crystal, symmetry, functional, mixing enthalpy with respect to P4/mmm CaSnTe₂ and P4/mmm CaPbTe₂ [meV atom⁻¹]
Ca3Sn2PbTe6, C2/m, HSE06, 0.437